compound; space group; method; incompressibility [GPa]
In2GaAl2N5; I-4m2; DFT-r2SCAN; 177